Simulation summary

| crystal | case | functional | remark | log10 of the rate constant of the forward reaction in s⁻¹ at 200 °C | log10 of the rate constant of the forward reaction in s⁻¹ at 300 °C | log10 of the rate constant of the forward reaction in s⁻¹ at 400 °C |
|---|---|---|---|---|---|---|
| reaction AlCl3* → AlCl2* + Cl* on Al-terminated θ-CuAl2(001) precovered with 2.2 acac per nm² | 1.83 nm² cell, acac: acetylacetonate | harmonic transition-state theory on optB88-vdW//rev-vdW-DF2 | the same calculation in rev-vdW-DF2 missed its lab check on clean surfaces' barriers; the surface itself rearranges; the layer rearranges into a lower form than its reference; the saddle has no imaginary mode on a rigid slab; counts from the reactant's rearranged layer; the top may be too high, as its layer is in a higher form than the reactant's; may be too fast, as any rise to the separated fragments isn't counted | 7.3 | 8.1 | 8.7 |
| the reaction AlCl3* → AlCl2* + Cl* on Al-terminated γ-TiAl(110) precovered with 3.7 CH3CH(CH3)O per nm² | 1.37 nm² cell | harmonic transition-state theory on RPBE//rev-vdW-DF2 | the layer rearranges into a higher form than its reference, and a lower one may exist; an adsorbed state may be short-lived; the search may have missed a lower arrangement of the layer; no saddle, as the path falls straight to the products; may be too fast, as any rise to the separated fragments isn't counted; the reactant is unbound in this method, so this means little | 8.6 | 9.3 | 9.7 |
| the reaction NiCp2* → Ni(Cp)* + (Cp)* on Ni/Si-terminated NiSi(111) precovered with 7.8 Ni per nm² | 1.54 nm² cell | harmonic transition-state theory on optB88-vdW//rev-vdW-DF2 | the same calculation in rev-vdW-DF2 missed its lab check on clean surfaces' barriers; an adsorbate's ring lies on the surface, and has nearly left its metal; may be too fast, as any rise to the separated fragments isn't counted | 12.8 | 12.9 | 12.9 |
| the reaction SiH3SiH2SiH2* → SiH3SiH2* + SiH2* on Sc/Si-terminated ScSi(010) (axes c < a < b) | - | harmonic transition-state theory on RPBE//rev-vdW-DF2 | an adsorbate has partly split | 6.4 | 7.5 | 8.4 |